Calculated properties

With HSE06 hybrid DFT, we obtain for potassium ditungstate (010) [No. 14] (20.6 Å slab) a mean distance to the closest neighbouring atom of 1.967 Å, a film thickness (nucleus to nucleus) of 19.07 Å and a shortest nearest-neighbor distance of 1.749 Å.
Calculations on Cr4CuSnSe8 [No. 119] with HISS yield a max. atomic spin moment m_s of 3.160 μ_B.
With r2SCAN meta-GGA, we obtain for Cu2MnRb2Te4 [No. 12] a shortest nearest-neighbor distance of 2.540 Å.
Calculations on an atomically thin sheet of WSSe [No. 6] (N = 2 layers) with HISS (remark: doubtful) yield an ionisation energy of 5.70 eV.
Calculations on Ag3Nb [No. 225] with RPA@r2SCAN yield a mixing energy relative to Nb and Ag in the Im-3m structure of 325.3 meV/atom.
With HSE06 hybrid DFT, we obtain for nickel replacing platinum (Ni_Pt) (site 3 of 3) in AuPt5 [No. 123] (20% Ni-doped) a near-Fermi-level density of states (DOS, window half-width ≈ 0.4 eV) of 0.590 states/eV per atom, a spin polarization near the Fermi level of -25.34 % and a max. atomic spin moment m_s of 1.351 μ_B.
With HSE06 hybrid DFT, we obtain for gold replacing iridium (Au_Ir) in Ir2Mg2Si [No. 12] (1 out of 12) a ΔE_sub of 1.69 eV.
Calculations on chromium replacing germanium (Cr_Ge) in scheelite hafnium germanate (1 out of 4) with DFT (PBEsol) yield a theoretical energy gap between occupied and unoccupied states of 0.932 eV.
Calculations on a sheet of Au2BrI [P42cm] (1 layer) with HSE06+D3(BJ) yield a theoretical E_g (direct) of 2.968 eV.
Calculations on CuPtLa2Mg4 (010) [No. 38] (10.8 Å slab) with r2SCAN meta-GGA yield a work function Φ of 3.22 eV.
Calculations on a neutral Ag-on-Zn antisite (site 1 of 2) in Ag12Zn3Ga [P4/mmm] (32-atom cell) with r2SCAN meta-GGA yield an average nearest-neighbor outward relaxation at the defect site of 0.024 Å and a greatest distance moved by any host atom of 0.037 Å.
With r2SCAN+SOC, we obtain for MoTa2HfC3 (11-20) [No. 160] (7.8 Å slab) (remark: doubtful: it includes the strain energy of another functional's geometry) a specific surface energy of 3.45 J m⁻².
Calculations on a neutral scandium vacancy defect (Vac_Sc) (site 2 of 3) in GaRu4Sc5 [No. 123] (40-atom supercell, referenced to the pure elements) with r2SCAN meta-GGA yield a formation energy E_f of 5.21 eV.
Calculations on palladium replacing nickel (Pd_Ni) (next to 8 Fe and 4 Ni) in Ni3PtFe3 [No. 107] (1 out of 15) with DFT (PBEsol) yield a near-Fermi-level density of states (DOS, window half-width ≈ 0.4 eV) of 1.141 states/eV per atom, a spin polarization near the Fermi level of -37.19 %, a M_tot per cell of 49.14 μ_B and a max. atomic spin moment m_s of 2.738 μ_B.
Calculations on Al5V4 [No. 139] with r2SCAN meta-GGA yield a near-Fermi-level density of states (DOS, window half-width ≈ 0.4 eV) of 0.652 states/eV per atom.
Calculations on a neutral yttrium vacancy defect (Vac_Y) in Y2La9Ca [No. 123] (24-atom simulation cell) with TM yield a near-Fermi-level density of states (DOS, window half-width ≈ 0.4 eV) of 1.565 states/eV per atom.